Simulation summary

When Ca$_3$Fe$_2$O$_5$Br$_2$ in I4/mmm is calculated with r2SCAN+U+rVV10, the mean Bader charge (Ca) is 1.60 e, the mean Bader charge (Fe) is 1.83 e, the mean Bader charge (O) is -1.38 e and the mean Bader charge (Br) is -0.78 e.

When Th$_5$Ge$_4$As in I4/m is calculated with r2SCAN, the mean Bader charge (Th) is 1.80 e, the mean Bader charge (Ge) is -1.82 e and the mean Bader charge (As) is -1.73 e.

We ran r2SCAN+rVV10 on C$_{24}$H$_{10}$Cr$_2$F$_4$O$_{10}$P$_2$ in P$\bar{1}$ and found that its mean Bader charge (Cr) is 1.19 e, its mean Bader charge (H) is 0.07 e, its mean Bader charge (C) is 0.36 e, its mean Bader charge (P) is 1.45 e, its mean Bader charge (O) is -1.20 e and its mean Bader charge (F) is -0.67 e.

We ran r2SCAN on Y$_3$ZnC in Pnma and found that its mean Bader charge (Y) is 1.55 e, its mean Bader charge (Zn) is -2.25 e and its mean Bader charge (C) is -2.41 e.

When ScNiCuAl in F$\bar{4}$3m is calculated with r2SCAN, the mean Bader charge (Sc) is 1.51 e, the mean Bader charge (Ni) is -1.42 e, the mean Bader charge (Cu) is -1.11 e and the mean Bader charge (Al) is 1.02 e.

When SeS in C2 is calculated with r2SCAN+rVV10, the mean Bader charge (Se) is 0.09 e and the mean Bader charge (S) is -0.09 e.

When Pd$_7$GaP$_2$Te$_2$ in I4/mmm is calculated with r2SCAN, the mean Bader charge (Pd) is -0.15 e, the mean Bader charge (Ga) is 0.64 e, the mean Bader charge (P) is 0.08 e and the mean Bader charge (Te) is 0.12 e.

When BaSrCeBiO$_6$ in P$\bar{1}$ is calculated with r2SCAN, the mean Bader charge (Ba) is 1.58 e, the mean Bader charge (Sr) is 1.63 e, the mean Bader charge (Ce) is 2.30 e, the mean Bader charge (Bi) is 2.23 e and the mean Bader charge (O) is -1.29 e.